Computed values

With HSE06 hybrid DFT, we obtain for an O vacancy holding one H (charge 0; as H on metal; the missing O was bonded to 2 In and 1 Ga; nearest metals Ga at 1.8 Å, In at 2.0 Å, In at 3.0 Å, Zn at 3.1 Å and In at 3.8 Å) in underdense amorphous InGaZnO$_4$ of density 4.75 g/cm³ (remark: not checked against measurements; a learned potential made the glass) a ΔE vs. the mean of the q+1 and q−1 charge states (state q never stable if ΔE > 0) of 1.04 eV.